amorphous InGaZnO₄ cooled from the melt at 3 K/ps, In atom (bonded to 6 O; 3.97 Å from the defect) at interstitial H (charge -1; as H on metal; nearest metals Zn at 1.6 Å, Zn at 1.8 Å, Ga at 2.8 Å, Ga at 3.0 Å and In at 3.1 Å); LAK on r2SCAN geometries (remark: such values missed their lab check, which had only other elements; a learned potential made the glass; usually not the lowest form at this charge); ¹¹⁵In nuclear quadrupole coupling constant (C_Q) 169 MHz